Calculated properties

formula; symmetry; theory; result
Ca2CrRuO6; P21/c; DFT-r2SCAN; V/N 11.0 A^3/atom
As2SeS2; Cmc21; r2SCAN+rVV10; energy per unit area required to peel a layer from the bulk 16.3 meV/Å²